First-principles data

Compound  System  Method  Remark  Average initial-state O 1s core-level binding energy shift relative to the same atoms in the defect-free structure [eV]
InGaZnO4 (amorphous, quench rate = 270 K/ps)  13 O atoms (those within 4 Å of the defect) at an O vacancy (charge 0; the missing O was bonded to 2 In and 1 Zn; nearest metals Zn at 1.7 Å, In at 1.8 Å, In at 2.3 Å, Ga at 3.2 Å and Ga at 3.2 Å)  DFT (r2SCAN)  not checked against measurements; a learned potential made the glass  0.01